* Si2CN4 (space group Aea2), Sb on C's site: DD-RSH-CAM nearest-neighbor Sb-N distance (charge state -3) 1.92 Å, off-center distance of the Sb dopant, charge state -3 1.03 Å